Calculated properties

## Ba$_{2}$GaF$_{8}$ (space group P$\bar{1}$, triclinic)
r²SCAN results
mean net atomic charge of Ba from Bader analysis: 1.76 e
mean net atomic charge of Ga from Bader analysis: 2.19 e
mean net atomic charge of F from Bader analysis: -0.71 e

## Rb$_{2}$TlSbCl$_{6}$ (space group P2$_{1}$/c, monoclinic)
r2SCAN+rVV10 results
mean net atomic charge of Rb from Bader analysis: 0.88 e
mean net atomic charge of Tl from Bader analysis: 0.74 e
mean net atomic charge of Sb from Bader analysis: 1.69 e
mean net atomic charge of Cl from Bader analysis: -0.70 e

## Ti$_{2}$Mn$_{3}$Si$_{4}$ (space group Cmce, orthorhombic)
r²SCAN results
mean net atomic charge of Ti from Bader analysis: 1.37 e
mean net atomic charge of Mn from Bader analysis: -0.11 e
mean net atomic charge of Si from Bader analysis: -0.60 e

## RhPt$_{3}$Cu (space group P2$_{1}$/m, monoclinic)
r²SCAN results
mean net atomic charge of Rh from Bader analysis: 0.18 e
mean net atomic charge of Pt from Bader analysis: -0.20 e
mean net atomic charge of Cu from Bader analysis: 0.43 e

## Ta5V5Ge6 (space group Amm2)
r²SCAN results
mean net atomic charge of Ta from Bader analysis: 0.76 e
mean net atomic charge of V from Bader analysis: 0.81 e
mean net atomic charge of Ge from Bader analysis: -1.30 e

## ordered CaW$_{0.5}$Mo$_{0.5}$O$_{3}$ (space group C2/m, monoclinic)
r2SCAN+U results
mean net atomic charge of Ca from Bader analysis: 1.61 e
mean net atomic charge of W from Bader analysis: 2.85 e
mean net atomic charge of Mo from Bader analysis: 1.98 e
mean net atomic charge of O from Bader analysis: -1.34 e

## V$_{2}$CoNiIr$_{2}$Al$_{2}$ (space group P$\bar{4}$m2, tetragonal)
r²SCAN results
mean net atomic charge of V from Bader analysis: 1.21 e
mean net atomic charge of Co from Bader analysis: -0.47 e
mean net atomic charge of Ni from Bader analysis: -0.55 e
mean net atomic charge of Ir from Bader analysis: -2.76 e
mean net atomic charge of Al from Bader analysis: 2.06 e

## C$_{4}$H$_{6}$NO$_{5}$Rh (space group P2$_{1}$/c, monoclinic)
r2SCAN+rVV10 results
mean net atomic charge of N from Bader analysis: 0.27 e
mean net atomic charge of H from Bader analysis: 0.08 e
mean net atomic charge of Rh from Bader analysis: 1.16 e
mean net atomic charge of C from Bader analysis: 0.80 e
mean net atomic charge of O from Bader analysis: -1.02 e

## V$_{6}$RhAu (space group Pm$\bar{3}$, cubic)
r²SCAN results
mean net atomic charge of V from Bader analysis: 0.67 e
mean net atomic charge of Rh from Bader analysis: -1.99 e
mean net atomic charge of Au from Bader analysis: -2.06 e

## Rb$_{2}$PaAt$_{6}$ (space group Fm$\bar{3}$m, cubic)
r2SCAN+rVV10 results
mean net atomic charge of Rb from Bader analysis: 0.87 e
mean net atomic charge of Pa from Bader analysis: 1.95 e
mean net atomic charge of At from Bader analysis: -0.62 e

## Ru2HfSn (space group P4/mmm)
r²SCAN results
mean net atomic charge of Ru from Bader analysis: -1.03 e
mean net atomic charge of Hf from Bader analysis: 1.65 e
mean net atomic charge of Sn from Bader analysis: 0.41 e

## Fe$_{2}$CrO$_{4}$ (chromium ferrite) (space group P4$_{1}$, tetragonal)
r2SCAN+U results
mean net atomic charge of Fe from Bader analysis: 1.64 e
mean net atomic charge of Cr from Bader analysis: 1.88 e
mean net atomic charge of O from Bader analysis: -1.29 e

## ScMg3Cu8 (space group P3m1)
r²SCAN results
mean net atomic charge of Sc from Bader analysis: 1.52 e
mean net atomic charge of Mg from Bader analysis: 1.56 e
mean net atomic charge of Cu from Bader analysis: -0.77 e

## Cs$_{3}$Ce$_{2}$ZrS$_{6}$ (space group C2/m, monoclinic)
r2SCAN+rVV10 results
mean net atomic charge of Cs from Bader analysis: 0.75 e
mean net atomic charge of Ce from Bader analysis: 1.83 e
mean net atomic charge of Zr from Bader analysis: 2.11 e
mean net atomic charge of S from Bader analysis: -1.34 e

## C$_{9}$H$_{13}$Cl$_{2}$N$_{3}$O$_{4}$PtS (space group P$\bar{1}$, triclinic)
r2SCAN+rVV10 results
mean net atomic charge of Cl from Bader analysis: -0.55 e

## Mn$_{2}$Pd$_{5}$Pt (space group Pbam, orthorhombic)
r²SCAN results
mean net atomic charge of Mn from Bader analysis: 1.00 e
mean net atomic charge of Pd from Bader analysis: -0.28 e
mean net atomic charge of Pt from Bader analysis: -0.61 e

## Ta$_{2}$Fe$_{5}$AlB$_{2}$ (space group P4/mbm, tetragonal)
r²SCAN results
mean net atomic charge of Ta from Bader analysis: 1.35 e
mean net atomic charge of Fe from Bader analysis: -0.63 e
mean net atomic charge of Al from Bader analysis: 1.89 e
mean net atomic charge of B from Bader analysis: -0.74 e

## BaLa$_{2}$MnSe$_{5}$ (space group I4/mcm, tetragonal)
r2SCAN+rVV10 results
mean net atomic charge of Ba from Bader analysis: 1.51 e
mean net atomic charge of La from Bader analysis: 1.82 e
mean net atomic charge of Mn from Bader analysis: 1.07 e
mean net atomic charge of Se from Bader analysis: -1.24 e

## Sr2MgCu4Ge3 (space group P-4m2)
r²SCAN results
mean net atomic charge of Sr from Bader analysis: 1.36 e
mean net atomic charge of Mg from Bader analysis: 1.46 e
mean net atomic charge of Cu from Bader analysis: -0.50 e
mean net atomic charge of Ge from Bader analysis: -0.72 e

## BaAuAl$_{3}$ (space group Cmcm, orthorhombic)
r²SCAN results
mean net atomic charge of Ba from Bader analysis: 1.19 e
mean net atomic charge of Au from Bader analysis: -2.36 e
mean net atomic charge of Al from Bader analysis: 0.39 e

## YSc2Se (space group Cmcm)
r²SCAN results
mean net atomic charge of Y from Bader analysis: 1.04 e
mean net atomic charge of Sc from Bader analysis: 0.38 e
mean net atomic charge of Se from Bader analysis: -1.79 e

## CaLaPuN3 (space group P21/m)
r²SCAN results
mean net atomic charge of Ca from Bader analysis: 1.46 e
mean net atomic charge of La from Bader analysis: 1.77 e
mean net atomic charge of Pu from Bader analysis: 1.98 e
mean net atomic charge of N from Bader analysis: -1.74 e

## Y$_{3}$ZrS$_{6}$ (space group R$\bar{3}$, rhombohedral)
r²SCAN results
mean net atomic charge of Y from Bader analysis: 2.04 e
mean net atomic charge of Zr from Bader analysis: 1.99 e
mean net atomic charge of S from Bader analysis: -1.35 e

## Cs$_{2}$KGaAs$_{2}$ (space group Ibam, orthorhombic)
r2SCAN+rVV10 results
mean net atomic charge of Cs from Bader analysis: 0.69 e
mean net atomic charge of K from Bader analysis: 0.72 e
mean net atomic charge of Ga from Bader analysis: 0.59 e
mean net atomic charge of As from Bader analysis: -1.34 e

## Rb$_{9}$Au$_{3}$O$_{2}$ (space group P$\bar{3}$m1, trigonal)
r²SCAN results
mean net atomic charge of Rb from Bader analysis: 0.70 e
mean net atomic charge of Au from Bader analysis: -1.10 e
mean net atomic charge of O from Bader analysis: -1.48 e

## ordered Cs$_{1.5}$Rb$_{0.5}$CrO$_{4}$ (space group P$\bar{3}$m1, trigonal)
r²SCAN results
mean net atomic charge of Cs from Bader analysis: 0.90 e
mean net atomic charge of Rb from Bader analysis: 0.88 e
mean net atomic charge of Cr from Bader analysis: 2.17 e
mean net atomic charge of O from Bader analysis: -0.99 e

## SrCu2OSe (space group Cmcm)
r²SCAN results
mean net atomic charge of Sr from Bader analysis: 1.53 e
mean net atomic charge of Cu from Bader analysis: 0.40 e
mean net atomic charge of O from Bader analysis: -1.39 e
mean net atomic charge of Se from Bader analysis: -0.95 e

## Sc$_{2}$Ni$_{4}$Pd$_{2}$B (space group P4/mmm, tetragonal)
r²SCAN results
mean net atomic charge of Sc from Bader analysis: 1.63 e
mean net atomic charge of Ni from Bader analysis: -0.36 e
mean net atomic charge of Pd from Bader analysis: -0.70 e
mean net atomic charge of B from Bader analysis: -0.38 e

## ScNiPtZn (space group I$\bar{4}$m2, tetragonal)
r²SCAN results
mean net atomic charge of Sc from Bader analysis: 1.60 e
mean net atomic charge of Ni from Bader analysis: -0.34 e
mean net atomic charge of Pt from Bader analysis: -1.42 e
mean net atomic charge of Zn from Bader analysis: 0.16 e

## cubic lanthanum titanium trioxide (space group Pm$\bar{3}$m, cubic)
r2SCAN+U results
mean net atomic charge of La from Bader analysis: 2.06 e
mean net atomic charge of Ti from Bader analysis: 2.11 e
mean net atomic charge of O from Bader analysis: -1.39 e

## Y$_{2}$Co$_{3}$Si$_{5}$ (space group C2/c, monoclinic)
r²SCAN results
mean net atomic charge of Y from Bader analysis: 1.67 e
mean net atomic charge of Co from Bader analysis: -0.77 e
mean net atomic charge of Si from Bader analysis: -0.20 e

## C14H4N2O8Pb2 (space group C2/c)
r2SCAN+rVV10 results
mean net atomic charge of Pb from Bader analysis: 1.48 e
mean net atomic charge of C from Bader analysis: 0.66 e
mean net atomic charge of O from Bader analysis: -1.26 e
mean net atomic charge of N from Bader analysis: -1.33 e
mean net atomic charge of H from Bader analysis: 0.14 e